| crystal | symmetry | system | functional | result |
|---|---|---|---|---|
| Sn₂SSe | Fd3̄m | - | PBE | average volume per atom 26.3 Å^3/atom |
| titanium molybdenum nitride (TiMoN₂) | P3̄m1 | - | MACE-MPA-0 (machine-learned potential) | Hill shear modulus 151.8 GPa; E_VRH 396.7 GPa; single-crystal elastic constant C11 552.4 GPa; single-crystal elastic constant C12 230.3 GPa; single-crystal elastic constant C13 221.4 GPa; single-crystal elastic constant C33 622.4 GPa |
| CdHgS2 | P-4m2 | +6.75% shear strain between [110] and [001] | PBEsol | lowest zone-centre optic mode frequency (negative when imaginary) 34.77 cm⁻¹ |
| Fe-Pt-Pd-Ni compound Fe₂PtPdNi₄ | Amm2 | - | EAM (force field) | Hill shear modulus 52.06 GPa; E_VRH 141.6 GPa; Poisson's ratio (Hill) 0.360; longitudinal sound velocity vl (polycrystalline) 4.589 km s⁻¹; shear sound speed (polycrystalline) 2.147 km s⁻¹; Debye temperature derived from elastic moduli 315.1 K |
| CoIrGeSi | Pmn2₁ | - | LDA | formation enthalpy -0.49 eV/atom |
| molybdenum tungsten sulfide (MoWS₄) | P6̄m2 | - | PBE+D3(BJ) | lattice parameter along the a axis 3.152 Å; c lattice constant 12.12 Å; density 6.500 g/cm3; average nearest-neighbor distance ⟨dNN⟩ 2.404 Å; shortest center-to-vertex distance in the W coordination polyhedron 2.407 Å; maximum first-shell W–neighbour separation r_max 2.407 Å |
| LaYB8C4 | I4/mmm | - | LDA | electronic density of states near the Fermi level (within about 0.4 eV) 0.271 states/eV per atom |
| Na₃NiP₂O₈ | C2/c | - | PBE+U | formation enthalpy -2.34 eV/atom |